* α-cristobalite SiO2(101) with a single-silanol density of 4.9 nm⁻², band of the bend of OH bonded to Si (mixed with the Si-O stretch of OH bonded to Si; one mode per cell) at the reacting site before the step O-HfBr3* + H2S → O-HfBr2(SH)* + HBr (earlier: HfBr4 binds at O-H and loses Br as HBr), 1.6 nm² cell: r2SCAN+rVV10 (remark: not checked against measurements) IR intensity per cell with the field normal to the surface 39 km/mol
* hydroxyl-terminated monoclinic HfO2(-111) with 2.3 terminal and 2.3 bridged OH per nm², band of the bend of OH bonded to three Hf (mixed with the antisymmetric Mo-O stretch of O bonded to Hf and Mo; motion of the slab's own bonds; the lower in wavenumber of 2 such; one mode per cell) at the reacting site after the step O-H* + O-MoO2Cl* → (O)2MoO2* + HCl (earlier: MoO2Cl2 binds at O-H and loses Cl as HCl), 1.3 nm² cell: r2SCAN+rVV10 (remark: not checked against measurements; other bonds also changed, which the equation doesn't show; the product may have lower forms; less sure, as it couples to atoms that were held) IR intensity per cell with the field normal to the surface 0.7 km/mol